DFT results

Compound & Symmetry & Method & Valley splitting of the valence edge in HSE06 [meV] & Excess of the least direct gap over the band gap with spin-orbit coupling in HSE06 [eV] \\
\hline
CdSnSbP & Cc & HSE06 with spin-orbit coupling & 0.000 & 0.00 \\
luzonite-type In0.25Ga0.75As & - & HSE06 with spin-orbit coupling & 0.000 & 0.00 \\
ordered GaAs0.75P0.25 & P-43m & HSE06 with spin-orbit coupling & 0.000 & 0.00 \\
ordered GaSb0.25As0.75 & P-43m & HSE06 with spin-orbit coupling & 0.000 & 0.00 \\